Task: estimate the DFT-r2SCAN result for the (211) facet of Cu5Sc5O13 (space group P1, triclinic) (top layer O, then 3 O, from the bulk band edges).
Answer: E_vac − E_VBM 5.0 eV

Task: estimate the r²SCAN with HSE06 band edges result for a Ni substitutional on Mg in maricite-type AgMgVO4 (remark: further charges may be stable).
Answer: no. of unpaired electrons for defect charge +1 1, no. of unpaired electrons for defect charge 0 2 and no. of unpaired electrons for defect charge -1 1

Q: What does DFT-HSE06 give for a complex of a H interstitial defect and an O interstitial defect in beta-silicon nitride (space group P63/m, hexagonal) (remark: the host may rearrange around H_i–O_i(-1))?
A: The (+1/-1) charge transition level above the VBM is 1.23 eV, the (+1/-1) charge transition level below the CBM is 4.54 eV, the (-1/-3) charge transition level above the VBM is 5.11 eV and the (-1/-3) charge transition level below the CBM is 0.67 eV.

Task: estimate the DFT-r2SCAN result for the (001) surface of Mg(ClO4)2 (space group P21/c) (ending in half a plane of O over half a plane of O, half a plane of Cl, half a plane of O, half a plane of O and Mg).
Answer: outward displacement of the outermost O atoms relative to the slab centre -1.28 Å

Task: estimate the DFT-r2SCAN result for a complex of a Si substitutional on In and an In-site vacancy in bixbyite indium(III) oxide (remark: the host may rearrange around Si_In–v_In(+1)).
Answer: metastable (+1/0) charge transition level above the VBM 1.16 eV

Q: What does r²SCAN with HSE06 band edges give for a Zr substitutional on Y in yttrium oxyfluoride (space group Pnma, orthorhombic) (remark: further charges may be stable)?
A: The PL FWHM (300 K, hole capture, initial charge 0) is 0.73 eV.

Task: estimate the DFT-r2SCAN result for the (010) surface of Y2As4O9 (space group P-1) (ending in O over Y).
Answer: energy of filled surface states above the top of the valence band 0.15 eV, offset of the empty surface band minimum below the bulk CBM 0.42 eV and isotropic part of the surface stress tensor (positive for tension) 0.2 N/m

Q: What does DFT-HSE06 give for a complex of a Si substitutional on La and a Sr substitutional on La in hexagonal lanthana (space group P-3m1, trigonal) (remark: shallow levels aren't counted)?
A: The lowest stable charge state is -2 e.